With r2SCAN+rVV10, we obtain for single Sn atom on free-standing monolayer 1H-WS2 with a V_WS3 vacancy complex (one W and three neighbouring S, cut from the upper face) (as adsorbed, incident from above) a shortest Sn–S distance d_min of 2.87 angstrom.